Simulation summary

formula, symmetry, system, theory, "closest chlorine–sulfur distance, charge state +1 [Å]", "closest chlorine–sulfur distance, charge state -1 [Å]"
2H-molybdenum disulphide, "P6₃/mmc, No. 194", interstitial chlorine, r²SCAN+rVV10, 1.91, 2.61